DFT results

As2S7 (space group P-1) by r²SCAN+D3(BJ) -> formation energy per atom 0.0 eV atom⁻¹
InAu2PdCo (space group P3m1), under uniaxial strain of -2% in the [0001] direction by HSE -> theoretical Eg 0.0 eV
Sn3V2Te10 (space group C2/m) by rVV10 -> formation energy per atom -0.1 eV atom⁻¹
Zr6TiMn (space group P-6m2) by MACE-MPA-0 (machine-learned potential) -> cell volume per atom 22 Å³ per atom
Cr3Te4 (space group R-3), at the lattice parameters of Mo3Te4 by GGA-PBEsol -> C33 30.07 GPa, C44 21.68 GPa, VRH Poisson's ratio 0.204, longitudinal acoustic velocity (polycrystalline average) 2.366 km/s, transverse sound velocity vt of the polycrystalline aggregate 1.442 km/s, Debye temperature (elastic) 162.8 K
HfTi3O8 (space group Immm) by HSE -> formation energy per atom -3.3 eV atom⁻¹
ordered Si0.5Sn0.5 (space group I-4), (001) in-plane biaxial strain of +0.8% by evGW@r²SCAN -> theoretical Eg 1.0 eV
Ag5Eu4Sr (space group P4/mmm) by PET-OMat-S (machine-learned potential) -> Hill-averaged shear modulus GH 14.11 GPa, Hill-averaged Young's modulus 37.21 GPa, C11 47.55 GPa, C12 27.42 GPa, C13 27.61 GPa, C33 47.05 GPa
Sn2CoCu3Ag2 (space group Pm), external pressure of 8 GPa by r²SCAN -> maximum first-shell Ag–neighbour separation r_max 3.036 Å, relative change in volume ΔV/V0 -5.702 %
Ni2In2Co (space group I4mm) by PBEsol+DMFT -> largest lasting magnetic moment of any d shell in the paramagnetic regime 0.941 μ_B, instantaneous d-shell moment (maximum over sites) 1.602 μ_B, mass enhancement m*/m 2.371
ordered ZnGa0.5Al1.5O4 (space group Cm) by MACE-MPA-0 (machine-learned potential) (remark: without LO-TO splitting) -> maximum zone-center phonon frequency (no LO-TO splitting) 721 cm⁻¹
PbCu6 (space group R-3m) by GFN1-xTB (tight binding) (remark: doubtful: it relaxed to a cell whose proportions differ from the given one's by over 8%) -> cell volume per atom 16 Å³ per atom
NiPbC2O6 (space group R-3m), external pressure of 7.5 GPa by vdW-DF2 -> largest local spin magnetic moment μ_spin 1.636 μ_B
RuPbO3 (space group P2_1/m) by HSE06+D3 -> theoretical Eg 1.1 eV
Ta3HfO8 (space group I-42m), on the lattice of Ta3TiO8 by HSE -> density of states N(E) averaged over approximately EF ± 0.4 eV 0.466 states/eV per atom
Sr2SH2 (space group P-3m1) by PET-MAD-S 1.6 (machine-learned potential) -> C44 38.17 GPa, VRH Poisson's ratio 0.191, longitudinal acoustic velocity (polycrystalline average) 5.273 km/s, transverse sound velocity vt of the polycrystalline aggregate 3.258 km/s, Debye temperature (elastic) 387.7 K